crystal, space group, method, remark, total magnetic moment per atom [μB/atom]
AgSi3As5, P2_1/m, r2SCAN+rVV10, -, 0.00
Cu2MoO5, Cmce, r2SCAN+U, -, 0.00
LaAg5In2, Cm, DFT (r2SCAN), -, 0.00
Mg2Sc2Te5, C2/c, r2SCAN+rVV10, -, 0.00
Zn3Ti2N4, P2_1/c, DFT (r2SCAN), -, 0.00
BaY2TiO6, P6_3/mcm, DFT (r2SCAN), -, 0.00
GaHfF7, Pca2_1, r2SCAN+rVV10, -, 0.00
BaCaGa4O8, Imm2, DFT (r2SCAN), -, 0.00
NiAs2S4, C2/m, r2SCAN+rVV10, the magnetic order is undecided, 0.10
L10 NiCu, -, DFT-PBEsol, -, 0.00
MnGaPo2, P2_1/m, DFT (r2SCAN), -, 0.00
Ni7O8, P-3m1, r2SCAN+U, -, 0.00